| compound | space group | theory | result |
|---|---|---|---|
| MgZn | P6$_3$/mmc, no. 194 | r²SCAN | volume 18 Å³ per atom |
| Th$_2$Sb$_2$AsSe | P4mm, no. 99 | PBEsol | net magnetic moment μ 0.0 μ_B/atom |